Simulation summary

We ran r²SCAN on a 2D sheet of WSSe (biaxially strained in plane by +1%) (remark: doubtful) and found that its electron affinity (EA) is 4.36 eV.

We ran r²SCAN on a sheet of Pt4Se3S3Te2 (remark: doubtful) and found that its electron affinity (EA) is 4.77 eV.

When a 2D sheet of GaN is calculated with r²SCAN+D4, the electron affinity (EA) is 2.76 eV.

We ran MS2 on a 2D sheet of Bi2Te2Se (biaxially strained in plane by +1%) (remark: doubtful) and found that its electron affinity (EA) is 5.08 eV.